{"compound": "GeCOF₆", "space_group": "P1", "method": "the Bethe-Salpeter equation for an X-ray absorption spectrum (on r²SCAN's bands)", "C K-edge XANES first-peak cross section (BSE) [Mb]": 9.40}
{"compound": "CS₂", "space_group": "Cmce", "method": "the Bethe-Salpeter equation for an X-ray absorption spectrum (on r²SCAN's bands)", "C K-edge XANES first-peak cross section (BSE) [Mb]": 12.1}